Simulation summary

Within r2SCAN, In11Se16 (space group P-4m2, tetragonal) is found to have a ⟨ε2^inter⟩ (λ = 800–2500 nm) of 1.3, an average 700–1350 nm optical absorption per particle volume for a small spherical nanoparticle in water of 0.7 μm² per μm³ and an average 400–700 nm optical absorption per particle volume for a small spherical nanoparticle in water of 4.1 μm² per μm³.
Ti4MnBi2 (space group I4/mcm) was studied in r2SCAN+rVV10, where its ⟨ε2^inter⟩ (λ = 800–2500 nm) equals 28.0, its average 700–1350 nm optical absorption per particle volume for a small spherical nanoparticle in water equals 3.5 μm² per μm³ and its average 400–700 nm optical absorption per particle volume for a small spherical nanoparticle in water equals 11.1 μm² per μm³.
Within r2SCAN, Hf2SnN MAX phase (space group P63/mmc) is found to have a ⟨ε2^inter⟩ (λ = 800–2500 nm) of 32.3, an average 700–1350 nm optical absorption per particle volume for a small spherical nanoparticle in water of 5.3 μm² per μm³ and an average 400–700 nm optical absorption per particle volume for a small spherical nanoparticle in water of 13.9 μm² per μm³.
Within r2SCAN, cubic Laves phase SrPt2 is found to have a ⟨ε2^inter⟩ (λ = 800–2500 nm) of 27.4, an average 700–1350 nm optical absorption per particle volume for a small spherical nanoparticle in water of 4.9 μm² per μm³ and an average 400–700 nm optical absorption per particle volume for a small spherical nanoparticle in water of 21.4 μm² per μm³.
Within r2SCAN, Ca4Au5Ge3 (space group Pm, monoclinic) is found to have a ⟨ε2^inter⟩ (λ = 800–2500 nm) of 32.8, an average 700–1350 nm optical absorption per particle volume for a small spherical nanoparticle in water of 6.7 μm² per μm³ and an average 400–700 nm optical absorption per particle volume for a small spherical nanoparticle in water of 16.4 μm² per μm³.
Within PBEsol, Cu2ZrTe3 (space group C2/m, monoclinic) (wavelength: 633, thickness: 10) is found to have a ⟨ε2^inter⟩ (λ = 800–2500 nm) of 9.4.
Within r2SCAN, SrRh6As4 (space group P-6m2, hexagonal) is found to have a ⟨ε2^inter⟩ (λ = 800–2500 nm) of 26.4, an average 700–1350 nm optical absorption per particle volume for a small spherical nanoparticle in water of 4.8 μm² per μm³ and an average 400–700 nm optical absorption per particle volume for a small spherical nanoparticle in water of 13.2 μm² per μm³.
Within r2SCAN, RhPd2Be3 (space group P-3m1, trigonal) is found to have a ⟨ε2^inter⟩ (λ = 800–2500 nm) of 25.3, an average 700–1350 nm optical absorption per particle volume for a small spherical nanoparticle in water of 6.0 μm² per μm³ and an average 400–700 nm optical absorption per particle volume for a small spherical nanoparticle in water of 15.9 μm² per μm³.